With GGA-PBE, we obtain for M'-type YTaO4 (under 2.5 GPa pressure) a first-shell Y bond distance (max.) of 2.534 Å and a dilatation ΔV/V of -1.878 %.
Calculations on Al1 N4 Sc2 Y1 (C2/m) (under biaxial strain of -1% in the (100) plane) with GGA-PBE yield a first-shell Y bond distance (max.) of 2.335 Å and a relative change in the (100) interplanar spacing of 0.467 %.
With GGA-PBE, we obtain for orthorhombic YCrO3 (under biaxial strain of -1% in the (001) plane) (remark: not the ground state) a first-shell Y bond distance (max.) of 2.656 Å and a relative change in the (001) interplanar spacing of 0.927 %.
With GGA-PBEsol, we obtain for Al1 O3 Y1 (Imma) a first-shell Y bond distance (max.) of 2.324 Å.
Calculations on FeB-type YNi (Pnma) with GGA-PBE yield a first-shell Y bond distance (max.) of 2.982 Å.
Calculations on ordered YTa0.5Nb0.5O4 (C2) (under biaxial strain of +1.2% in the (010) plane) with GGA-PBEsol yield a first-shell Y bond distance (max.) of 2.432 Å and a relative change in the (010) interplanar spacing of -0.888 %.
With GGA-PBE, we obtain for YScGa4N6 (Cm) (-1.2% biaxial strain in the (001) plane) a first-shell Y bond distance (max.) of 2.345 Å and a relative change in the (001) interplanar spacing of 1.134 %.
With GGA-PBEsol, we obtain for Al1 Ga1 N3 Y1 (Imm2) (under biaxial strain of +0.8% in the (001) plane) a first-shell Y bond distance (max.) of 2.334 Å and a relative change in the (001) interplanar spacing of -0.384 %.
With GGA-PBE, we obtain for Nb2 O8 Sc1 Y1 (P1) a first-shell Y bond distance (max.) of 2.373 Å.
With GGA-PBEsol, we obtain for O1 S3 Tl2 Y2 (Pm) (under biaxial strain of +2% in the (001) plane) a first-shell Y bond distance (max.) of 2.263 Å and a relative change in the (001) interplanar spacing of -1.664 %.
With DFT-LDA, we obtain for ordered YGaAl0.5In0.5N3 (P1) a first-shell Y bond distance (max.) of 2.323 Å.
With DFT-LDA, we obtain for O8 Sc1 Ta2 Y1 (P2) (uniaxial [100] strain of -0.75%) a first-shell Y bond distance (max.) of 2.311 Å and an average lateral strain of 0.669 %.
With GGA-PBEsol, we obtain for La3 O6 Y1 (Cm) (under biaxial strain of -1% in the (001) plane) a first-shell Y bond distance (max.) of 2.704 Å and a relative change in the (001) interplanar spacing of 0.541 %.
Calculations on C4 Hf1 Y1 (Pmmm) (under biaxial strain of -0.5% in the (001) plane) with GGA-PBEsol yield a first-shell Y bond distance (max.) of 2.914 Å and a relative change in the (001) interplanar spacing of 0.145 %.
With GGA-PBEsol, we obtain for Nb1 O4 Y1 (P2/c) (under biaxial strain of +2.4% in the (001) plane) a first-shell Y bond distance (max.) of 2.524 Å and a relative change in the (001) interplanar spacing of -1.708 %.